Simulation summary

4H-CSi, Mg–O defect pair (Mg_{Si}–O_{C}), 4H polytype, charge +1, spin 1/2, on the hexagonal site of C and the quasi-cubic site of Si, about C1 symmetry, nucleus: C with 4 Si at 1.88 to 1.90 Å, 2.89 Å from the atom with the most spin, the higher in isotropic coupling's size of 2 such
functional: PBEsol on HSE06 geometries
isotropic ¹³C hyperfine coupling a: 9.36 MHz
axial ¹³C hyperfine coupling b (A∥ = a + 2b): 5.95 MHz
net spin on the atom (in its Voronoi cell): 0.055 electrons

α-Al2O3, Y–vacancy defect pair (Y_{Al}–Vac_{O}), spin-polarized, total moment 1 μB at charge state +3 and 0 μB at charge state +2
functional: HISS
remark: such values missed their lab check
emission width at 0 K (electron capture at charge +3): 0.82 eV

interstitial O near the interface of Hf0.5Zr0.5O2/SiO2 on Si(001), in amorphous SiO2, 0.9 Å from interface 1 (SiO2 on the top Si(001) surface), bonded to 2 Si for q = +1 and 2 Si for q = -2
functional: HISS
remark: one site in one model; a metastable level in HSE06; its rebonding leaves an atom further out short of a bond; the defect moves or rebonds away from this site; not converged with the cell's size; the same calculation in HSE06 missed its lab check
transition level above valence band of Si (+1/0): 0.26 eV
transition level above valence band of Si (0/-1): 0.89 eV

AlRh in No. 221, He in an interstitial position (He_{i}), alternative low-energy site, He coordinated by 1 Al, 1.05 Å from the nearest ideal Al position
functional: PBEsol on rescaled r2SCAN geometries
remark: not checked against measurements
relative energy (above r2SCAN's most stable site, which has He next to 1 Al and 1 Rh; without zero-point energy): 0.03 eV